Simulation summary

Compound; Symmetry; Case; Theory; Result
monoclinic Hf2Zr2N3; C2/m; (001) surface plane; DFT-r2SCAN; work function 3.53 eV
In2Te; P-3m1; -; derived from r2SCAN, and from the RPA on the lowest face (on RPBE's orbitals, with r2SCAN's relaxation); Griffith toughness by the RPA 0.16 MPa √m
Cu2V6O15; P-1; -; DFT-r2SCAN; "density 4.20 g/cm³; energy above competing phases -7 meV/atom; cohesive energy 5.70 eV/atom; states at Fermi level 0.16 per eV per atom"
monoclinic La2Ir2Si; C2/c; (100) surface plane; DFT (LDA); surface energy 1.32 J/m²
orthorhombic V3MnIr4; Cmmm; -; DFT-r2SCAN; "density 14.76 g/cm³; energy above competing phases 29 meV/atom; cohesive energy 6.26 eV/atom; states at Fermi level 0.64 per eV per atom"
monoclinic MoO2; -; treated as non-magnetic; r2SCAN0; calculated band gap 0.62 eV
monoclinic Ti6BN3; P21/m; (10-3) surface plane; DFT-r2SCAN; surface energy 2.33 J/m²
tetragonal PdZn3; I4/mmm; (112) surface plane; DFT-r2SCAN; work function 4.69 eV
monoclinic PaSbO5; C2/c; neutral O vacancy, O-rich limit; DFT-r2SCAN; formation energy 3.71 eV
tetragonal Pd8In2S; P4/mmm; -; DFT-r2SCAN; volume 15.8 Å³ per atom
wurtzite-derived Zn2PN3; -; -; the study of doping limits (r2SCAN, against HSE06's band edges); "n-type doping limit below the conduction-band bottom 0.739 eV; p-type doping limit above the valence-band top 0.47 eV"
tetragonal ZrNi2Ge3; I4/mmm; dilute Ga dopant; DFT-r2SCAN; "heat of solution of Ga -0.47 eV; heat of solution of Ga at saturation -0.11 eV; change of volume by one atom of Ga -0.1 Å³; excess of the heat at saturation over that from the element 0.36 eV"